MnCd3O4 [Pmmm], on the lattice of MgCd3O4 by DFT-HSE06 → largest atomic spin magnetic moment 4.480 μB
Sn4Ge7Pb [P3m1] by vdW-DF-cx → D(E) averaged from about 0.4 eV below to about 0.4 eV above EF 0.156 states/eV per atom
ZrSnSeTe3 [P3m1] by rVV10 → lowest zone-centre optic mode frequency (negative when imaginary) 10.09 cm^-1
Nb-In-Bi compound Nb6InBi [Pm-3] by DFT-HSE06 → ΔEf -0.08 eV atom⁻¹